Computed values

At the GGA-PBE level, WMoN2Br2 (P-6m2) shows an a of 3.066 Å, a c of 11.23 Å, a ρ of 8.492 g/cc and an average nearest-neighbor distance of 2.370 Å.